C2H10Br2N4OS2 [P2/c] by r2SCAN+rVV10 shifted to the HSE06 gap → refractive index at 589 nm (along c) 1.73, refractive index at 589 nm (along b) 1.74, refractive index at 589 nm (perpendicular to the bc plane) 1.93
Zn2HgK2H6 [#2] by r2SCAN → field gradient Vzz (K) 0.90 ×10²¹ V/m², field gradient's asymmetry (K) 0.63, quadrupole coupling size (K) 1.31 MHz, highest NQR line (K) 0.697 MHz, field gradient Vzz (Zn) 11.5 ×10²¹ V/m², field gradient's asymmetry (Zn) 0.79
Mg2MnN3 [Cmc21] by r2SCAN → distance to the next valence band of its spin 0.47 eV
Au2PtSr3 [#65] by r2SCAN → states at the Fermi level per eV per atom of its element (Sr 4d) 0.70, states at the Fermi level per eV per atom of its element (Pt 5d) 0.11, states at the Fermi level per eV per atom of its element (Au 5d) 0.037
Pa2BaRb2S7 [#139] by HSE06 → computed least direct gap 2.49 eV, computed band gap with spin-orbit coupling 2.04 eV, computed least direct gap with spin-orbit coupling 2.30 eV
V2Rh2Au [P4/mbm] by r2SCAN → sizes of spin moments (with spin-orbit coupling, V) 0.94 μB
VTl2Br5 [#63] by r2SCAN+U+rVV10 → mean Bader basin volume (Tl) 31.8 Å³, mean Bader basin volume (V) 10.4 Å³, mean Bader basin volume (Br) 34.3 Å³
Ga2Co2YB [#123] by r2SCAN → interband ε2 (3 eV) 13, interband ε2 (5 eV) 11
VAlSr2O5 [#46] by r2SCAN+U → bulk modulus 135 GPa
Ag3SF [R3] by r2SCAN → nearest neighbours (Ag–F) 2.31 Å, nearest neighbours (Ag–S) 2.47 Å
Pt6Pd2V [#12] by r2SCAN → electrons per atom (filled shells, V 3d) 3.7, band centre from the Fermi level (filled shells, V 3d) -2.29 eV, electrons per atom (filled shells, Pd 4d) 9.2, band centre from the Fermi level (filled shells, Pd 4d) -3.06 eV, electrons per atom (filled shells, Pt 5d) 8.9, band centre from the Fermi level (filled shells, Pt 5d) -3.50 eV
K4MgPu3O12 [Im-3m] by r2SCAN+U → computed band gap with spin-orbit coupling 0.79 eV